Compound & Symmetry & Case & Functional & Result \\
\hline
Sr2TiMnO6 & Fm-3m & -2.4% equibiaxial strain in (001) & LDA & theoretical density 5.849 g/cm^3; ⟨dNN⟩ 1.996 Å; d_min(Ti–first shell) 1.889 Å; largest Ti–ligand distance in the first coordination shell 1.971 Å; out-of-plane strain normal to (001) 1.905 % \\
matlockite (PbFCl) & P4/nmm & - & PBEsol & GH 21.26 GPa; Hill-averaged Young's modulus 56.83 GPa; C11 88.10 GPa; C12 47.28 GPa; C13 45.64 GPa \\